According to r2SCAN+rVV10 with HSE06 band edges, Fm-3m CaF2(110) on Pnma Sn2S3(101) has a valence offset (film less substrate) of -4.33 eV and a conduction offset (film less substrate) of 3.94 eV. According to r2SCAN+rVV10 with HSE06 band edges, TlBr(100) on Cu2WS4(001) has a valence offset (film less substrate) of 1.30 eV and a conduction offset (film less substrate) of 0.85 eV. According to r2SCAN+rVV10 with HSE06 band edges, Immm LiC(101) on Fd-3m Ge(110) has a valence offset (film less substrate) of -2.93 eV and a conduction offset (film less substrate) of 1.04 eV. According to r2SCAN+rVV10 with HSE06 band edges, SnS(100) on tetragonal PbTiO3(210) has a valence offset (film less substrate) of 0.89 eV and a conduction offset (film less substrate) of -0.74 eV. At the r2SCAN+rVV10 with HSE06 band edges level, Immm Rb2PtS2(011) on P3121 Te(10-10) shows a valence offset (film less substrate) of -0.16 eV and a conduction offset (film less substrate) of 1.84 eV. At the r2SCAN+rVV10 with HSE06 band edges level, Cu2HgGeS4(001) on FeP2(101) shows a valence offset (film less substrate) of 0.09 eV and a conduction offset (film less substrate) of -0.44 eV. At the r2SCAN+rVV10 with HSE06 band edges level, monoclinic ZrO2(110) on BaGeO3(001) shows a valence offset (film less substrate) of 1.16 eV and a conduction offset (film less substrate) of 0.86 eV. At the r2SCAN+rVV10 with dielectric-dependent hybrid r2SCAN band edges level, hexagonal GaN(10-10) on SiC(111)B [F-43m] (remark: this method missed its lab check) shows a valence offset (film less substrate) of -1.02 eV and a conduction offset (film less substrate) of 0.08 eV. Measurements on the interface of GaN with SiC find a valence band offset of 0.48 eV (in size, (0001) face, type II, capacitance-voltage). Measurements on the interface of SiC with GaN find a conduction band offset of 0.62 eV (in size, on 6H-SiC, type-II). According to r2SCAN+rVV10 with HSE06 band edges, CaSnF6(01-12) on AgAlO2(11-20) has a valence offset (film less substrate) of -4.22 eV and a conduction offset (film less substrate) of 0.88 eV. According to r2SCAN+rVV10 with HSE06 band edges, hexagonal ZnS(10-10) on Ag2ZnSiS4(010) has a valence offset (film less substrate) of -0.10 eV and a conduction offset (film less substrate) of 0.36 eV. According to r2SCAN+rVV10 with HSE06 band edges, MgSc2S4(110) on cubic CdSe(110) has a valence offset (film less substrate) of -0.27 eV and a conduction offset (film less substrate) of 0.95 eV. At the r2SCAN+rVV10 with HSE06 band edges level, CaAl4O7(100) on GeS(100) shows a valence offset (film less substrate) of -3.31 eV and a conduction offset (film less substrate) of 0.88 eV. At the r2SCAN+rVV10 with HSE06 band edges level, Ge(100) on NaInSe2(10-14) shows a valence offset (film less substrate) of 1.79 eV and a conduction offset (film less substrate) of 0.68 eV. At the r2SCAN+rVV10 with HSE06 band edges level, Cs2PtC2(11-20) on GeAsSe(001) shows a valence offset (film less substrate) of 1.28 eV and a conduction offset (film less substrate) of 0.51 eV. According to r2SCAN+rVV10 with HSE06 band edges, Fm-3m Cs2ZrCl6(100) on I-42m Zr3GeO8(001) has a valence offset (film less substrate) of 0.82 eV and a conduction offset (film less substrate) of 0.03 eV. At the r2SCAN+rVV10 with HSE06 band edges level, TiO2(101) [I41/amd] on CaNb2O6(100) shows a valence offset (film less substrate) of -2.63 eV and a conduction offset (film less substrate) of -4.32 eV. At the r2SCAN+rVV10 with HSE06 band edges level, AgGaSe2(101) on AlSb(110) shows a valence offset (film less substrate) of -0.54 eV and a conduction offset (film less substrate) of -0.70 eV. According to r2SCAN+rVV10 with HSE06 band edges, Ca2SiO4(010) on Sr3SiO5(110) has a valence offset (film less substrate) of -1.17 eV and a conduction offset (film less substrate) of -0.85 eV. At the r2SCAN+rVV10 level, CdSnP2(100) on MgGeAs2(001), fit 3 (remark: not checked against measurements) shows a valence offset (film less substrate) of -0.11 eV and a conduction offset (film less substrate) of -0.49 eV. At the r2SCAN+rVV10 with HSE06 band edges level, CaMg2N2(0001) on CaMg2Bi2(0001) shows a valence offset (film less substrate) of -1.61 eV and a conduction offset (film less substrate) of 1.12 eV. At the r2SCAN+rVV10 with HSE06 band edges level, Pn-3m SiC2N4(110) on F-43m AlAs(110) shows a valence offset (film less substrate) of -1.70 eV and a conduction offset (film less substrate) of 1.88 eV. According to HSE06 hybrid DFT, AgAlTe2(103) on CuInTe2(103), fit 2 (remark: not checked against measurements) has a valence offset (film less substrate) of -0.42 eV and a conduction offset (film less substrate) of 0.70 eV. According to r2SCAN+rVV10 with HSE06 band edges, rhombohedral CuAlO2(01-12) on hexagonal BN(0001) has a valence offset (film less substrate) of 1.02 eV and a conduction offset (film less substrate) of -1.00 eV. At the r2SCAN+rVV10 with HSE06 band edges level, R-3 ZnSnF6(01-12) on P42/nmc ZrO2(100) shows a valence offset (film less substrate) of -4.90 eV and a conduction offset (film less substrate) of -4.27 eV.